First-principles data

Ti₃CN₂ (space group P2₁/m), neutral Va_Ti center (next to 2 C and 4 N), 24-atom cell, from the pure elements / rev-vdW-DF2 (remark: doubtful: it includes the strain energy of another functional's geometry) / defect formation enthalpy ΔH_f: 5.05 eV
In₂Al₂As₃Sb (space group R3m), neutral Va_Sb center, 32-atom cell, from the pure elements / PBEsol / defect formation enthalpy ΔH_f: 1.45 eV
GaAl₂Sb₃ (space group Cm), neutral Va_Sb center (site 1 of 4), 36-atom cell, from the pure elements / r2SCAN (remark: doubtful: it includes the strain energy of another functional's geometry) / defect formation enthalpy ΔH_f: 3.42 eV
Ba₃Zr₂O₇ (space group I4/mmm), neutral Va_O center (site 2 of 3), 24-atom cell, from the pure elements / PBEsol / defect formation enthalpy ΔH_f: 6.41 eV
ordered Sb₂S₁.₅Te₁.₅, neutral Va_Sb center (next to 5 S and 1 Te) in a sheet, 20-atom cell, from the pure elements / PBEsol / defect formation enthalpy ΔH_f: 1.91 eV
H₂FeSO₅ (space group C2/c), neutral Va_O center (3-fold site), 36-atom cell, from the pure elements / LDA / defect formation enthalpy ΔH_f: 3.19 eV
LiPtF₆ (space group R3̄), neutral Pt_Li center, 32-atom cell, from the pure elements / PBEsol / defect formation enthalpy ΔH_f: 4.18 eV
zinc-blende indium(III) arsenide (space group F4̄3m), neutral As_In center, 32-atom cell, As-rich / LDA / defect formation enthalpy ΔH_f: 1.31 eV
MoNiSi (space group F4̄3m), neutral Va_Ni center, 24-atom cell, from the pure elements / LDA (remark: doubtful: it includes the strain energy of another functional's geometry) / defect formation enthalpy ΔH_f: -1.31 eV
InGa₂N₃ (space group Cm), neutral Va_Ga center (site 1 of 4), 24-atom cell, from the pure elements / PBEsol / defect formation enthalpy ΔH_f: 7.61 eV
bixbyite indium(III) oxide (space group Ia3̄), neutral Va_In center (site 2 of 2), 40-atom cell, In-rich / PBE / defect formation enthalpy ΔH_f: 8.61 eV
TaNbCN (space group R3m), neutral Va_Nb center, 28-atom cell, from the pure elements / PBEsol / defect formation enthalpy ΔH_f: 2.37 eV
TiMoSi₂ (space group Pmn2₁), neutral Mo_Ti center, 32-atom cell, from the pure elements / PBE / defect formation enthalpy ΔH_f: 0.97 eV
spinel magnesium orthogermanate, neutral Va_Ge center, 28-atom cell, from the pure elements / MS2 (remark: doubtful: it includes the strain energy of another functional's geometry) / defect formation enthalpy ΔH_f: 12.02 eV
manganese(II) telluride (MnTe) (space group P3̄m1), neutral Teᵢ center, 36-atom cell, Mn-rich / r2SCAN (remark: doubtful: it includes the strain energy of another functional's geometry) / defect formation enthalpy ΔH_f: 7.09 eV
BC2N (space group Pmm2), neutral N-on-B antisite, 32-atom cell, from the pure elements / PET-OMat-S (machine-learned potential) / defect formation enthalpy ΔH_f: 5.66 eV
MgZnSi₂O₆ (space group R3), neutral Fᵢ center, 40-atom cell, from the pure elements / revPBE+D3(BJ) (remark: doubtful: it includes the strain energy of another functional's geometry) / defect formation enthalpy ΔH_f: 2.52 eV
HfTaS3Se (space group P3m1), neutral H interstitial, 24-atom cell, from the pure elements / PET-OMat-S (machine-learned potential) (remark: doubtful: it includes the strain energy of another functional's geometry) / defect formation enthalpy ΔH_f: 0.34 eV
cubic perovskite rubidium magnesium fluoride, neutral Va_Rb center, 40-atom cell, from the pure elements / r2SCAN / defect formation enthalpy ΔH_f: 7.34 eV
HfZrGe₂O₈ (space group C2), neutral Va_Ge center (site 2 of 2), 24-atom cell, from the pure elements / r2SCAN / defect formation enthalpy ΔH_f: 10.97 eV
K2BrCl (space group P4/mmm), neutral K vacancy (next to 2 Br and 4 Cl), 32-atom cell, from the pure elements / WC / defect formation enthalpy ΔH_f: 5.51 eV
In₂AlP₂As (space group Imm2), neutral Va_Al center, 30-atom cell, from the pure elements / SevenNet-l3i5 (machine-learned potential) / defect formation enthalpy ΔH_f: 3.21 eV
BaMg4La (space group F-43m), neutral La interstitial, 24-atom cell, from the pure elements / PET-MAD-S 1.6 (machine-learned potential) / defect formation enthalpy ΔH_f: 1.97 eV
hcp zinc, neutral Oᵢ center, 36-atom cell, from the pure elements / SevenNet-0 (machine-learned potential) / defect formation enthalpy ΔH_f: -0.65 eV
ordered W₀.₅Mo₀.₅O₃ (space group Pm), neutral Mo_W center, 32-atom cell, from the pure elements / PET-MAD-S 1.6 (machine-learned potential) (remark: doubtful: it includes the strain energy of another functional's geometry) / defect formation enthalpy ΔH_f: 0.83 eV
zinc-blende Si₀.₅Ge₀.₅ (space group F4̄3m), neutral Ge_Si center, 32-atom cell, Si-rich / r2SCAN (remark: doubtful: it includes the strain energy of another functional's geometry) / defect formation enthalpy ΔH_f: -0.08 eV
A15 Mo3Os (space group Pm-3n), neutral Mo vacancy, 32-atom cell, Mo-rich / SevenNet-0 (machine-learned potential) / defect formation enthalpy ΔH_f: 2.42 eV
Sn₂GeSiO₈ (space group P2/m), neutral Va_Sn center, 48-atom cell, from the pure elements / PBE+D3(BJ) (remark: doubtful: it includes the strain energy of another functional's geometry) / defect formation enthalpy ΔH_f: 10.63 eV
TaTiC2 (space group P4/mmm), neutral C vacancy (next to 4 Ta and 2 Ti), 32-atom cell, from the pure elements / r2SCAN+rVV10 (remark: doubtful: it includes the strain energy of another functional's geometry) / defect formation enthalpy ΔH_f: 1.02 eV
NaYbS2 (space group R-3m), neutral H interstitial, 28-atom cell, from the pure elements / r2SCAN / defect formation enthalpy ΔH_f: 2.19 eV
NbMo3S8 (space group Pmm2), neutral S vacancy (site 2 of 4), 24-atom cell, from the pure elements / PBE+D3(BJ) / defect formation enthalpy ΔH_f: 3.45 eV
RuGe (space group Pm3̄m), neutral Va_Ru center, 32-atom cell, Ru-rich / LDA (remark: doubtful: it includes the strain energy of another functional's geometry) / defect formation enthalpy ΔH_f: 1.46 eV